compound	space group	system	functional	remark	result	measured
cubic Sr2MgSn	Fm-3m	(110) surface plane, 14.2-Å-thick slab	PBEsol	-	workfunction 3.1 eV	-
orthorhombic gadolinium sesquitelluride (Gd2Te3)	Pnma	-	r²SCAN	-	largest atomic spin magnetic moment 7.080 μ_B	-
cubic ZrNbRu2	Fm-3m	(110) surface plane, 6.7-Å-thick slab	vdW-DF-C09	doubtful: it includes the strain energy of another functional's geometry	γ_surf 2.5 J/m²	-
orthorhombic copper(II) tantalate (CuTa2O6)	Imm2	-	HSE06	doubtful	computed maximum gap around the Fermi energy 3.182 eV	CuTa2O6 (phase not stated): band gap 2.4 eV
orthorhombic Sn2GeSi5	Cmm2	neutral Sn on the Ge site (Sn_Ge), supercell size: 32 atoms, reference: pure elements	PBEsol	-	formation enthalpy 0.3 eV	-
SnGe6Si	Amm2	-	HSE06	-	computed maximum gap around the Fermi energy 0.254 eV; computed energy separation between the highest filled and lowest empty states 0.254 eV	-
LaNiGe	P4/nmm	(100) surface, 8.4 Å film	PBEsol	-	γ_surf 1.1 J/m²	-
NpSbSe	P4/nmm	neutral Sb interstitial, 24-atom cell	PBEsol	-	average DOS within approximately ±0.4 eV of the Fermi level 1.986 states/eV per atom; spin polarisation in the vicinity of the Fermi level 86.34 %; cell spin magnetic moment 29.36 μ_B; largest atomic spin magnetic moment 3.504 μ_B	-